DFT results

transition-state theory on r2SCAN+rVV10 (no better than guessing on published processes) run on bare Ru(0001) versus bare amorphous Al2O3, initial uptake of bis(ethylcyclopentadienyl)ruthenium after the inhibitor (dimethylamino)trimethylsilane (100 Pa; a layer with a one-molecule gap in each cell wherever it stays, which leaves bare Al2O3 with none), precursor at 10 Pa (remark: this method missed its lab check on sticking probabilities; first steps on ideal surfaces, not a film's selectivity; one patch of a glass that a learned potential made; the limits are for a further step that takes 1 s or no time; this approach missed its lab check on selectivity; uptake on Ru(0001) may be too high; uptake on bare Al2O3 may be too high) finished: lower limit of log10 of the uptake rate on Ru(0001) over that on bare Al2O3 (150 °C) = 0.0, lower limit of log10 of the uptake rate on Ru(0001) over that on bare Al2O3 (250 °C) = 0.0, lower limit of log10 of the uptake rate on Ru(0001) over that on bare Al2O3 (350 °C) = 10.3, upper limit of log10 of the uptake rate on Ru(0001) over that on bare Al2O3 (150 °C) = 20.2, upper limit of log10 of the uptake rate on Ru(0001) over that on bare Al2O3 (250 °C) = 19.8, upper limit of log10 of the uptake rate on Ru(0001) over that on bare Al2O3 (350 °C) = 19.4